First-principles data

| Compound | Case | Theory | Remark | Result |
|---|---|---|---|---|
| an isolated pair of neutral Fe and Cd atoms | lowest electronic state found, spin-unrestricted | scalar-relativistic r2SCAN | - | ⟨S²⟩ value at R = 0.7 Å 0.00; ⟨S²⟩ value at R = 0.8 Å 0.00; ⟨S²⟩ value at R = 0.9 Å 0.00; ⟨S²⟩ value at R = 1 Å 6.01; ⟨S²⟩ value at R = 1.1 Å 6.01; ⟨S²⟩ value at R = 1.2 Å 6.01 |
| isolated neutral Ca–Ba diatomic system | unrestricted formalism, lowest electronic state obtained | scalar-relativistic r2SCAN | the basis may hold a barely bound electron too tightly | ⟨S²⟩ value at R = 0.6 Å 2.01 |